DFT results

We ran DFT-r2SCAN on K2Sr2Mg5TiSb8O30 in P3 and found that its calculated band gap is 2.89 eV.
When RbHf2Zr2TiN6 in P-3m1 is calculated with DFT-r2SCAN, the magnetic moment is 0.00 Bohr magnetons per atom.
We ran DFT-r2SCAN on BaMg3Ga2Ge2O10ClF in P21 and found that its density is 4.38 g/cm³, its formation energy with respect to competing phases is 20 meV atom⁻¹ and its atomisation energy per atom is 5.10 eV per atom.
When RbNi2B2 in Cmcm is calculated with DFT-r2SCAN, the ΔEf is -0.19 eV per atom.
When the point defect He(i) in TiAl3 in I4/mmm is calculated with DFT-r2SCAN, the ΔM_tot of the cell on adding one He atom is 0.00 μB.
When Zr7WB16 in P6/mmm is calculated with DFT (LDA), the bulk elastic modulus is 272 GPa.
We ran r²SCAN+rVV10 on U(HPO3)2 in P-3m1 and found that its site magnetic moment (max.) is 1.68 μB, its net magnetization is 0.00 T and its ferromagnetic stabilization energy relative to the lowest competing magnetic order is -34 meV per magnetic atom.
When TiNiSi-type YPdAl is calculated with DFT-r2SCAN, the magnetic moment is 0.00 Bohr magnetons per atom.